DFT results

1. Ti4N4At3Br (Fmm2, no. 42): rVV10 shear modulus (VRH average) 27.65 GPa, Young's modulus E in the Hill approximation 69.25 GPa, isotropic Poisson ratio (VRH) 0.252
2. TiSi2C3 (P3m1, no. 156): MACE-MPA-0 (machine-learned potential) shear modulus (VRH average) 94.87 GPa, Young's modulus E in the Hill approximation 242.1 GPa, stiffness matrix element C11 347.5 GPa, stiffness matrix element C12 136.7 GPa, stiffness matrix element C13 84.29 GPa, stiffness matrix element C33 321.3 GPa